Computed values

W4(N2)(N3H)(N3)22 [P1] was studied in HSE06+D3 (remark: the magnetic order is undecided), where its net magnetization equals 0.03 μB per atom.